Compound & Symmetry & Functional & Colour CIELAB (L*) & Colour CIELAB (a*) & Colour CIELAB (b*) & Colour CIELAB (C*) \\
\hline
TaRh$_{2}$Zn & Fm-3m, #225 & r²SCAN & 70 & 10 & -8 & 12 \\
Mg$_{4}$InGa$_{2}$ & R-3m, #166 & r²SCAN & 91 & -1 & 1 & 2 \\
Ti$_{2}$GeC & R-3m, #166 & r²SCAN & 76 & -2 & -2 & 3 \\
LaCoNi$_{2}$ & R-3m, #166 & r²SCAN & 80 & 1 & 1 & 1 \\
HfMoAl & Pnma, #62 & r²SCAN & 78 & 0.00 & 5 & 5 \\
Mg$_{3}$Ga$_{4}$Al$_{7}$ & C2/m, #12 & r²SCAN & 89 & -2 & -4 & 5 \\
Ba$_{2}$ThIrO$_{6}$ & Fm-3m, #225 & r²SCAN & 46 & -3 & -2 & 3 \\
TlSb & C2/m, #12 & r2SCAN+rVV10 & 81 & -1 & -2 & 2 \\